The etch step (*C)2(*CH)CH + HCl(g) → (*C)2CHCl + *CH2 (HCl breaking the C-C dimer bond) on (2×1)-reconstructed diamond(100) surface, each dimer carbon bonded to a single H (supercell cross-section 1.01 nm²) was studied in r2SCAN+rVV10 (remark: the saddle covers only a later part of the step; charges from the smooth valence density), where its transition-state Bader charge q of the reacting chlorine atom equals -0.63 e and its transition-state Bader charge q of the reacting hydrogen atom equals 0.07 e.